BaCa$_3$Zn$_4$Ge$_4$ [#12], -2.4% strain along the [001] axis, no transverse cell relaxation; r2SCAN; density of states N(E) averaged over approximately E$_F$ ± 0.4 eV: 0.199 states/eV per atom; energy relative to the unstrained structure: 6.216 meV atom⁻¹; tension-positive uniaxial stress: -3.668 GPa
Y$_2$Rh$_4$Ga$_3$BC$_2$ [#38]; PBEsol; density of states N(E) averaged over approximately E$_F$ ± 0.4 eV: 0.498 states/eV per atom; highest zone-center phonon frequency of the computed cell: 990.9 1/cm
TaNb$_2$Mo$_2$Rh [#107]; r2SCAN; density of states N(E) averaged over approximately E$_F$ ± 0.4 eV: 0.648 states/eV per atom; highest zone-center phonon frequency of the computed cell: 264.2 1/cm; mixing enthalpy with respect to P4/mmm Ta$_3$Mo$_2$Rh and P4/mmm Nb$_3$Mo$_2$Rh: 0.473 meV atom⁻¹
FeTe [#194]; r²SCAN+rVV10; density of states N(E) averaged over approximately E$_F$ ± 0.4 eV: 0.926 states/eV per atom; electron spin polarization in an energy window around E$_F$: -47.95 %; highest spin moment of any atom: 2.790 μB [measured: FeTe (P4/nmm): ordered moment 2 μB (for Fe)]
CuPdAu7 [P312]; LDA; density of states N(E) averaged over approximately E$_F$ ± 0.4 eV: 0.316 states/eV per atom; mixing enthalpy with respect to P$\bar{3}$1m Pd$_2$Au$_7$ and P$\bar{3}$1m Cu$_2$Au$_7$: -3.930 meV atom⁻¹; highest zone-center phonon frequency of the computed cell: 182.6 1/cm
InScTe [#129]; TM; density of states N(E) averaged over approximately E$_F$ ± 0.4 eV: 0.744 states/eV per atom
Zr3Ir6Fe2Co [C2/m]; PBEsol; density of states N(E) averaged over approximately E$_F$ ± 0.4 eV: 0.984 states/eV per atom; electron spin polarization in an energy window around E$_F$: -22.98 %; highest spin moment of any atom: 2.013 μB
BaCaMo$_4$O$_8$ [#38], +2.4% uniaxial deformation along [001]; PBEsol; density of states N(E) averaged over approximately E$_F$ ± 0.4 eV: 0.310 states/eV per atom; energy relative to the unstrained structure: 5.157 meV atom⁻¹; tension-positive uniaxial stress: 5.940 GPa
Sn3Pb3C4Ge2 [Cm]; r2SCAN; density of states N(E) averaged over approximately E$_F$ ± 0.4 eV: 0.124 states/eV per atom; highest zone-center phonon frequency of the computed cell: 556.5 1/cm; mixing enthalpy with respect to Imm2 Pb$_3$C$_2$Ge and Imm2 Sn$_3$C$_2$Ge: 4.836 meV atom⁻¹
CsCl-type FeSi; r²SCAN+rVV10 (remark: doubtful: the average over energy may be far from the value at the Fermi level itself, and can even change the other way); density of states N(E) averaged over approximately E$_F$ ± 0.4 eV: 0.504 states/eV per atom
ScFeAu4 [P4/mmm]; PBEsol; density of states N(E) averaged over approximately E$_F$ ± 0.4 eV: 0.614 states/eV per atom; electron spin polarization in an energy window around E$_F$: -41.04 %; highest zone-center phonon frequency of the computed cell: 258.9 1/cm; highest spin moment of any atom: 3.079 μB
YHfTiIr$_2$ [#22]; LDA; density of states N(E) averaged over approximately E$_F$ ± 0.4 eV: 0.821 states/eV per atom
TaTiVN3 [P3]; MS2; density of states N(E) averaged over approximately E$_F$ ± 0.4 eV: 0.291 states/eV per atom
BaPtGe$_3$ [#42]; LDA; density of states N(E) averaged over approximately E$_F$ ± 0.4 eV: 0.332 states/eV per atom
Mg$_6$Hf$_2$ZrIn$_3$ [#12], at 6 GPa; HSE06; density of states N(E) averaged over approximately E$_F$ ± 0.4 eV: 0.337 states/eV per atom
rutile VO$_2$ [#136]; PBEsol; density of states N(E) averaged over approximately E$_F$ ± 0.4 eV: 0.546 states/eV per atom; electron spin polarization in an energy window around E$_F$: 68.42 %; highest spin moment of any atom: 0.860 μB